Formula, System, Method, Remark, N_contacts/A for Al(film)–Ru(electrode) [per nm²], min. contact length (film Al to electrode Ru) [Å], "Average Al–Ru contact length (Al in the film, Ru in the electrode) [Å]"
short-circuited Ru(0001)/wurtzite AlN(0001)/Ru(0001) capacitor, "8 cation planes thick, hcp Ru strained to fit the film, abrupt single-domain model, with 1 N added for each outermost cation at its top interface, polarized away from the top interface, at the interface that the polarization points toward", r2SCAN+rVV10, not checked against measurements, 24.0, 2.62, 2.85